DFT results

* α-cristobalite SiO2(101) with 4.9 single silanols per nm², etch step (*O)3SiH + HF(g) + H2O(g) → (*O)2SiHF + *OH + H2O(g) (HF breaking the Si-O back bond, with H2O as the proton's relay), 1.63 nm² cell: r2SCAN+rVV10 (remark: so low a frequency is only rough) TS imag. freq. (lower limit) 145 1/cm